Simulation summary

At the HSE06+rVV10 on r2SCAN+rVV10 geometries level, isolated scandium atom on a free-standing hexagonal BN monolayer with a quadruple vacancy, formed by removing one B atom and the three atoms bonded to it (landing site, 68 atoms in the sheet supercell) shows a HOMO level, with the atom-side vacuum level as zero of -3.72 eV and an energy of the lowest unoccupied state referenced to the atom-side vacuum level of -2.52 eV.
According to HSE06+rVV10 on r2SCAN+rVV10 geometries, one hafnium atom on an unsupported 1T-phase ZrS2 monolayer with one sulfur vacancy on the upper side (adsorbed from above, 47-atom sheet supercell) has a HOMO level, with the atom-side vacuum level as zero of -5.11 eV and an energy of the lowest unoccupied state referenced to the atom-side vacuum level of -4.51 eV.
According to r2SCAN+rVV10, one Zr adatom on free-standing monolayer 1H-MoS2 with a 21.8° pentagon-heptagon tilt boundary containing S-S bonds (landing site, 120 atoms in the sheet supercell) (remark: the cell has a second, opposite boundary) has a HOMO level, with the atom-side vacuum level as zero of -5.10 eV and an energy of the lowest unoccupied state referenced to the atom-side vacuum level of -4.98 eV.
According to r2SCAN+rVV10, one sodium atom on an unsupported 1T-phase PtS2 monolayer with one sulfur vacancy on the upper side (adsorbed from above, 47-atom sheet supercell) has a HOMO level, with the atom-side vacuum level as zero of -4.90 eV and an energy of the lowest unoccupied state referenced to the atom-side vacuum level of -4.45 eV.
According to r2SCAN+rVV10, single Ru atom on freestanding monolayer 1H-WSe2 with one W and its six coordinating Se atoms removed (landing site, 74 atoms in the sheet supercell) has a HOMO level, with the atom-side vacuum level as zero of -5.25 eV and an energy of the lowest unoccupied state referenced to the atom-side vacuum level of -4.92 eV.
According to r2SCAN+rVV10, one Ag atom on free-standing monolayer h-BN with a single B vacancy, at 4% biaxial tension (landing site, 71 atoms in the sheet supercell) has a HOMO level, with the atom-side vacuum level as zero of -5.84 eV and an energy of the lowest unoccupied state referenced to the atom-side vacuum level of -4.31 eV.
According to HSE06+rVV10 on r2SCAN+rVV10 geometries, one antimony atom on free-standing monolayer 1H-WS2 with one tungsten vacancy (landing site, 80 atoms in the sheet supercell) has a HOMO level, with the atom-side vacuum level as zero of -5.41 eV and an energy of the lowest unoccupied state referenced to the atom-side vacuum level of -4.47 eV.
At the HSE06+rVV10 on r2SCAN+rVV10 geometries level, single Ti atom on freestanding GaSe monolayer with one Se vacancy in the top Se layer (adsorbed from above, 63-atom sheet supercell) shows a HOMO level, with the atom-side vacuum level as zero of -5.21 eV and an energy of the lowest unoccupied state referenced to the atom-side vacuum level of -3.79 eV.
According to HSE06+rVV10 on r2SCAN+rVV10 geometries, one Mo atom on free-standing pristine monolayer MoS2 in the 1H phase, under 4% biaxial tension (landing site, 81 atoms in the sheet supercell) (remark: the spin state depends on the k-mesh) has a HOMO level, with the atom-side vacuum level as zero of -4.93 eV and an energy of the lowest unoccupied state referenced to the atom-side vacuum level of -4.54 eV.
At the HSE06+rVV10 on r2SCAN+rVV10 geometries level, one Ni atom on free-standing pristine monolayer MoS2 in the 1H phase, under 2% biaxial tension (landing site, 81 atoms in the sheet supercell) shows a HOMO level, with the atom-side vacuum level as zero of -6.06 eV and an energy of the lowest unoccupied state referenced to the atom-side vacuum level of -4.48 eV.
According to r2SCAN+rVV10, lone bismuth atom on a free-standing one-layer 1T-PtS2 membrane with two S vacancies, one in each face and as near each other as possible (landing site, 46 atoms in the sheet supercell) has a HOMO level, with the atom-side vacuum level as zero of -5.89 eV and an energy of the lowest unoccupied state referenced to the atom-side vacuum level of -5.49 eV.
At the HSE06+rVV10 on r2SCAN+rVV10 geometries level, one Cu atom on a free-standing 1H-MoS2 sheet with a MoS3 vacancy complex cut from the top side, three S neighbours of the missing Mo being absent (adsorbed from above, 77-atom sheet supercell) shows a HOMO level, with the atom-side vacuum level as zero of -6.04 eV and an energy of the lowest unoccupied state referenced to the atom-side vacuum level of -5.29 eV.